Simulation summary

B2 RuGa in Pm-3m, cubic, keeping the RuAl lattice; DFT (PBE); density of electronic states g(E) within roughly 0.2 eV on either side of the Fermi level: 0.907 states/eV per atom; Fermi velocity averaged over the Fermi surface: 4.734 10⁵ m/s; intraband plasma frequency ωp (isotropic average): 7.449 eV; directionally averaged resistivity–mean free path product: 5.749 10⁻¹⁶ Ω m²
ordered Ge0.75Sn0.25 in P-4m2, tetragonal; DFT (PBEsol) (remark: doubtful); density of electronic states g(E) within roughly 0.2 eV on either side of the Fermi level: 0.055 states/eV per atom
3C-SiC in F-43m, cubic, biaxially strained by -3% in the (110) plane; PBE+D4; E_strain: 34.04 meV per atom; mean biaxial stress (tension positive): -18.53 GPa
Mn2Fe5Pt in Amm2, orthorhombic; revPBE (remark: doubtful: it includes the strain energy of another functional's geometry); formation energy: 0.08 eV/atom